Calculated properties

Q: What does LDA give for the (110) face of ordered PbSe0.5Te0.5 [P4/nmm] (slab thickness = 9.4 Å) (remark: doubtful: it includes the strain energy of another functional's geometry)?
A: The surface energy σ is 0.3 J m-2.

Task: estimate the SevenNet-l3i5 (machine-learned potential) result for the (11-20) face of AlAuNb [P-6m2] (slab thickness = 13.1 Å).
Answer: surface energy σ 1.2 J m-2